First-principles data

At the HSE06 level, substitutional defect Sn_W in an unsupported 2H-WS₂ sheet one monolayer thick (remark: the spin is unsure; such sites, shapes and spins missed their lab check) shows an overall spin moment when the charge is +1 of 3 μB and an overall spin moment when the charge is 0 of 2 μB.
According to PBE0-D3(BJ)//ωB97X-D3(BJ), the gas-phase dissociative electron attachment e⁻ + SnH2Me2 → SnH2Me⁻ + CH3 (remark: not checked against measurements) has a thermochemical threshold at 0 K of 1.21 eV.
At the HSE06-D3//r2SCAN+rVV10 level, BCl₃ on a free-standing MoS₂ monolayer (molecular adsorbate, areal density 0.72 nm⁻²) (remark: not checked against measurements) shows an adsorption energy, negative when adsorption is favourable of -0.54 eV.
At the scalar-relativistic r2SCAN level, an isolated pair of neutral Cl and Ru atoms (lowest electronic state found, spin-unrestricted) shows a spin-squared expectation value ⟨S²⟩ at 2 Å of 3.76.
At the ωB97M-V//ωB97X-D3(BJ) level, the ligand-exchange pathway from WOF₄ + SiH₂Cl₂ to WOClF₃ + SiH₂ClF in the gas phase (remark: not checked against measurements) shows a ΔH_rxn at 298 K of -16.8 kJ mol⁻¹, a ΔG_r at 1 bar and 100 °C of -22.8 kJ mol⁻¹, a ΔG_r at 1 bar and 200 °C of -24.3 kJ mol⁻¹, a ΔG_r at 1 bar and 300 °C of -25.8 kJ mol⁻¹ and a ΔG_r at 1 bar and 400 °C of -27.2 kJ mol⁻¹.
According to r²SCAN, polar o-Hf₀.₅Zr₀.₅O₂ with 6.25% of the cations replaced by Ga and 1.56% of the O sites left vacant as compensation ((001) film, ε_xx = ε_yy = -1%, single SQS cell (Hf₁₅Zr₁₅Ga₂O₆₃), lowest unconstrained switching pathway found, 32 f.u. switched) (remark: not checked against measurements) has a polarization switching barrier of 29.8 meV per formula unit.
According to r²SCAN, an O atom (bonded to 2 In and 2 Ga; 2.99 Å from the defect) at an O vacancy holding two H (charge +2; as one H on metal and a hydroxyl; the missing O was bonded to 2 In, 1 Ga and 1 Zn; nearest metals Ga at 2.0 Å, In at 2.2 Å, Zn at 2.5 Å, In at 2.5 Å and Zn at 3.2 Å) in amorphous InGaZnO4 (remark: not checked against measurements; a learned potential made the glass; without the cell's charged background, about 0.2 eV higher per unit of positive charge; with the core hole its sign may differ) has an initial-state ΔBE(O 1s) vs. the O mean in the defect-free film of 0.30 eV and a change in the atom's initial-state O 1s binding energy on introducing the defect of 0.14 eV.
According to RPBE//r2SCAN+rVV10, the reaction OH(surface) + 1/2 Br2(g) → Br(surface) + 1/2 O2(g) + 1/2 H2(g) on rearranged configuration of the OH-covered amorphous Al₂O₃ surface after exchange of 3.6 OH groups per nm² for Br (lateral cell area of 1.11 nm²) (remark: not checked against measurements; a rebuilt layer, which a real surface needn't reach; one patch of a glass that a learned potential made) has a mean energy of reaction for building up this coverage from zero of 1.76 eV.